Calculated properties

Zn2SnO4 in P4122, As on Zn's site, on the 4a site with 6 O neighbours at a mean 2.13 Å by DFT-r2SCAN → distance from the As atom to its nearest neighbour, O (charge +3) 1.83 Å, displacement of the As atom from the lattice site (charge +3) 0.09 Å, distance from the As atom to its nearest neighbour, O (charge +1) 1.94 Å, displacement of the As atom from the lattice site (charge +1) 0.04 Å